Computed values

With r²SCAN+rVV10, we obtain for ThPaC2 (R-3m) a density of 11.44 g/cm³, an energy above competing phases of -8 meV/atom, a cohesive energy of 7.67 eV/atom and a states at Fermi level of 0.63 per eV per atom.

Calculations on Rb2BaW2O8 (R-3m) with r2SCAN meta-GGA yield a density of 5.59 g/cm³ and a cohesive energy of 5.85 eV/atom.

Calculations on ZnNb4S8 (F-43m) with r2SCAN meta-GGA yield a density of 4.56 g/cm³, an energy above competing phases of 34 meV/atom and a cohesive energy of 5.11 eV/atom.

Calculations on Ba2Bi2O5 (P21/c) with r2SCAN meta-GGA yield a density of 7.56 g/cm³, an energy above competing phases of -21 meV/atom and a cohesive energy of 4.63 eV/atom.

Calculations on scheelite-type lutetium orthovanadate (I41/a) with r2SCAN meta-GGA yield a density of 7.05 g/cm³, an energy above competing phases of 20 meV/atom and a cohesive energy of 6.59 eV/atom. In experiments on LuVO4 (zircon-type, I41/amd), the density is 6.266 g/cm³ (single crystal, 296 K, X-ray density, single-crystal X-ray diffraction).

With r²SCAN+rVV10, we obtain for LuAcS3 (Pnma) a density of 6.99 g/cm³.

Calculations on Mg2Al2Se5 (R-3m) with r²SCAN+rVV10 yield a density of 3.96 g/cm³, an energy above competing phases of 16 meV/atom and a cohesive energy of 3.94 eV/atom.

With r²SCAN+rVV10, we obtain for Na2CaCu2Ge2Se6 (C2) a density of 4.41 g/cm³, an energy above competing phases of 47 meV/atom and a cohesive energy of 3.69 eV/atom.

With r2SCAN meta-GGA, we obtain for Na3GaO3 (P21/c) a density of 3.43 g/cm³, an energy above competing phases of 22 meV/atom and a cohesive energy of 3.88 eV/atom.

Calculations on LaY2SiO5N (Cmc21) with r2SCAN meta-GGA yield a density of 5.29 g/cm³, an energy above competing phases of 51 meV/atom and a cohesive energy of 6.89 eV/atom.

With r2SCAN meta-GGA, we obtain for Rb2Bi4O11 (C2/m) a density of 6.32 g/cm³, an energy above competing phases of 56 meV/atom and a cohesive energy of 3.54 eV/atom.

Calculations on Hf2N2Te (P63/mmc) with r2SCAN meta-GGA yield a density of 9.99 g/cm³, an energy above competing phases of 331 meV/atom, a cohesive energy of 6.23 eV/atom and a states at Fermi level of 0.20 per eV per atom.

With r2SCAN meta-GGA, we obtain for Pd2GaSi (P21) a density of 8.98 g/cm³, an energy above competing phases of 68 meV/atom, a cohesive energy of 4.44 eV/atom and a states at Fermi level of 0.32 per eV per atom.

With r²SCAN+rVV10, we obtain for In3SbSe3 (Pnma) a density of 6.00 g/cm³, an energy above competing phases of 6 meV/atom and a cohesive energy of 3.25 eV/atom.

With r²SCAN+rVV10, we obtain for H2SiCO (Pnma) a density of 2.00 g/cm³, an energy above competing phases of 36 meV/atom and a cohesive energy of 5.08 eV/atom.

Calculations on Ti2TaC2N (P-3m1) with r2SCAN meta-GGA yield a density of 8.48 g/cm³, an energy above competing phases of 14 meV/atom, a cohesive energy of 7.46 eV/atom and a states at Fermi level of 0.33 per eV per atom.

With r2SCAN meta-GGA, we obtain for beryllium fluoride (BeF2) (Cmcm) a density of 2.53 g/cm³, an energy above competing phases of 45 meV/atom and a cohesive energy of 5.31 eV/atom. Experiment gives BeF2 (amorphous, glass) a density of 1.982 g/cm³. Experiment gives BeF2 (phase not stated) a cohesive energy of 1502 kJ/mol (atomization energy of the solid, per formula unit).

Calculations on La2Y3Ni10Rh2 (Imm2) with DFT (PBEsol) yield a density of 8.20 g/cm³, an energy above competing phases of 58 meV/atom and a states at Fermi level of 1.12 per eV per atom.

With r2SCAN meta-GGA, we obtain for zinc-blende CdS (F-43m) a density of 4.72 g/cm³, an energy above competing phases of -414 meV/atom and a cohesive energy of 2.82 eV/atom. When it is measured, the density is 4.82 g/cm³ (cubic). When CdS (P63mc) is measured, the cohesive energy is 538 kJ/mol, or 2.79 eV per atom (heats of formation).

With r2SCAN meta-GGA, we obtain for Ca2BiBr (I41/amd) a density of 4.71 g/cm³, an energy above competing phases of 29 meV/atom and a cohesive energy of 3.47 eV/atom.

With r2SCAN meta-GGA, we obtain for Y2AlC (P63/mmc) a density of 4.07 g/cm³, an energy above competing phases of 209 meV/atom, a cohesive energy of 5.19 eV/atom and a states at Fermi level of 0.63 per eV per atom.

Calculations on molybdenum trioxide (MoO3) (Cmcm) with HSE06 hybrid DFT yield a density of 4.20 g/cm³. Experiment gives MoO3 (Pnma) a density of 4.7 g/cm³ (298 K).

With r2SCAN meta-GGA, we obtain for DyCoSn (Pnma) a density of 9.03 g/cm³, an energy above competing phases of 51 meV/atom and a states at Fermi level of 0.51 per eV per atom.

With DFT (PBEsol), we obtain for CoNiSi2 (P21/m) a density of 6.22 g/cm³, an energy above competing phases of 40 meV/atom and a states at Fermi level of 0.33 per eV per atom.

Calculations on BiHf17Sn6O48 (C2) with r2SCAN meta-GGA yield a density of 8.89 g/cm³, an energy above competing phases of 43 meV/atom and a cohesive energy of 6.86 eV/atom.

Calculations on Ba35GeO36 (P3m1) with r2SCAN meta-GGA yield a density of 6.07 g/cm³, an energy above competing phases of 70 meV/atom and a cohesive energy of 5.13 eV/atom.

Calculations on HfZrN2Cl2 (R3m) with r2SCAN meta-GGA yield a density of 5.73 g/cm³, an energy above competing phases of 1 meV/atom and a cohesive energy of 6.16 eV/atom.

Calculations on NaSiBO4 (Cc) with r2SCAN meta-GGA yield a density of 2.90 g/cm³ and a cohesive energy of 6.04 eV/atom.

With r²SCAN+rVV10, we obtain for Ga2O3 (P-3m1) a density of 5.76 g/cm³, an energy above competing phases of 174 meV/atom and a cohesive energy of 4.90 eV/atom. When Ga2O3 (C2/m) is measured, the cohesive energy is 4.94 eV per atom (heats of formation). When Ga2O3 (α, R-3c) is measured, the density is 6.44 g/cm³ (X-ray density).

With r2SCAN meta-GGA, we obtain for Mo5InB5 (Cmcm) a density of 8.42 g/cm³, an energy above competing phases of 48 meV/atom, a cohesive energy of 6.02 eV/atom and a states at Fermi level of 0.33 per eV per atom.

With r2SCAN meta-GGA, we obtain for Zr2CTe (P63/mmc) a density of 7.33 g/cm³, an energy above competing phases of -29 meV/atom, a cohesive energy of 6.37 eV/atom and a states at Fermi level of 0.21 per eV per atom.

Calculations on Mg15BAsS15 (R3m) with r²SCANh yield a density of 2.20 g/cm³ and an energy above competing phases of 117 meV/atom.